{"formula": "AlN", "case": "complex formed by a Sc-on-Al substitution and an Al vacancy (ScAl–VAl), charge -1, spin 1, about Cs symmetry, nucleus: N with 2 Al at 1.79 Å and 1 Sc at 1.96 Å, 3.29 Å from the atom with the most spin", "xc": "r²SCAN on HSE06 geometries", "remark": "in a test radical the isotropic part was over 25% off the all-electron value", "isotropic part of the nitrogen-14 hyperfine tensor [MHz]": 7.72, "axial part b of the ¹⁴N hyperfine interaction (A∥ = a_iso + 2b) [MHz]": 3.84}